alpha-Al2O3, copper–zinc defect pair (Cu_i–Zn_Al), charge +1, spin 1/2, about C1 symmetry, nucleus: O with 3 Al at 1.85 to 2.03 Å, 1 Cu at 1.96 Å and 1 Zn at 2.13 Å, 1.96 Å from the atom with the most spin
functional: DFT-HSE06
isotropic ¹⁷O HFCC: -32.5 MHz
¹⁷O anisotropic hfi parameter (A∥ − a)/2: -14.1 MHz
spin-up minus spin-down electron count in the atom's Voronoi cell: 0.072 electrons
net s-electron spin within the atom's projector augmented-wave sphere: 0.004 electrons
atomic p spin population ρp (PAW sphere): 0.064 electrons

monoclinic HfO2 in P21/c, C on O's site next to Nb on Hf's site, charge -2, spin 1/2, on the O site with 4 Hf at a mean 2.20 Å, about C1 symmetry, nucleus: O with 2 Hf at 2.03 to 2.09 Å and 1 Nb at 2.10 Å, 2.1 Å from the atom with the most spin
functional: DFT-HSE06
isotropic ¹⁷O HFCC: 3.68 MHz
¹⁷O anisotropic hfi parameter (A∥ − a)/2: -3.09 MHz
spin-up minus spin-down electron count in the atom's Voronoi cell: 0.038 electrons
atomic p spin population ρp (PAW sphere): 0.005 electrons